Computed values

Task: estimate the hybrid DFT (HSE06) result for CsNaMoCl6 in #149 (+1.2% (0001) biaxial strain).
Answer: largest spin moment on one atom 1.711 μB

Q: What does GAM give for ScAgSSe in #160?
A: The energy of formation is -0.89 eV/atom.

Task: estimate the HISS+SOC result for MgZr3C in #221.
Answer: calculated band gap 0.00 eV

Q: What does rVV10 give for Mo2S2SeTe in #8?
A: The volume is 21.0 Å³/atom.

Q: What does DFT (r2SCAN) give for Rb2LiTcO4 in #82?
A: The volume is 16.7 Å³/atom.

Q: What does hybrid DFT (HSE06) give for MgCd2O3 in #164 (+0.75% (0001) biaxial strain)?
A: The calculated band gap is 2.00 eV.

Task: estimate the hybrid DFT (HSE06) result for VGaFe2 in #123 (remark: without LO-TO splitting).
Answer: top optical phonon 342 cm-1

Task: estimate the DFT (r2SCAN) result for CdAl2Te4 in P-42m (remark: doubtful).
Answer: hole mass (harmonic mean over directions) 0.636 m_e

Q: What does DFT (PBEsol) give for MnRh2Al3 in P4/mmm (+3% biaxial strain in the (110) plane)?
A: The volume is 13.4 Å³/atom.

Task: estimate the DFT (PBEsol) result for Ni3In2Sn in #155.
Answer: transverse speed of sound in a polycrystal 2.024 km/s and elastic Debye temperature 264.3 K

Q: What does MGGAC give for BeZn3S2Se2 in #38?
A: The mean electron mass is 0.28 m_e.

Task: estimate the DFT (PBEsol) result for Be2CdS2Se in #36 (remark: without LO-TO splitting).
Answer: top optical phonon 568 cm-1

Task: estimate the DFT (r2SCAN) result for Ag3TiF7 in R3m.
Answer: volume 13.2 Å³/atom

Q: What does DFT (PBEsol) give for AgSnGaF6 in #143 (-1.5% (0001) biaxial strain)?
A: The energy relative to the unstrained cell is 1.817 meV/atom and the mean in-plane stress, positive in tension is -1.417 GPa.

Q: What does PBEsol+DMFT give for TaV2N3 in #186?
A: The largest lasting moment of a d shell in the paramagnet is 0.286 μB, the largest instantaneous moment of a d shell is 1.762 μB and the mass enhancement of the quasiparticles is 1.337.

Q: What does r2SCAN+rVV10 give for W3SSe5 in #156?
A: The elastic constant C33 is 41.96 GPa, the elastic constant C44 is 9.97 GPa and the Poisson's ratio (Hill average) is 0.238.

Q: What does DFT (r2SCAN) give for In5Al2As4P3 in R3m (+2.25% shear strain between [1-100] and [0001])?
A: The energy relative to the unstrained cell is 1.234 meV/atom and the shear stress is 0.689 GPa.

Task: estimate the DFT (PBEsol) result for β-Ga2O3.
Answer: calculated smallest direct gap 2.232 eV
As measured, it has a smallest direct gap of 4.9 eV (β, ARPES).

Task: estimate the DFT (r2SCAN) result for Al5P3As2 in #44.
Answer: hole mass (harmonic mean over directions) 0.371 m_e

Q: What does DFT (PBEsol) give for Ni6In5Sn in #155 (under +2.25% shear between [0001] and [1-100])?
A: The calculated band gap is 0.00 eV.

Q: What does mTASK give for Na2CoSnI6 in #146?
A: The largest spin moment on one atom is 2.618 μB.

Task: estimate the hybrid DFT (HSE06) result for BaZnIn2Ge in #44 (remark: without LO-TO splitting).
Answer: top optical phonon 190 cm-1

Task: estimate the DFT (PBEsol) result for TiCoGe in #189 (+2.4% (0001) biaxial strain) (remark: doubtful: the average over energy may be far from the value at the Fermi level itself, and can even change the other way).
Answer: density of states within about 0.2 eV of the Fermi level 0.833 states/eV per atom

Q: What does optPBE-vdW give for Ti3Cu2 in I4/mmm (at 4 GPa)?
A: The density of states within about 0.2 eV of the Fermi level is 1.064 states/eV per atom.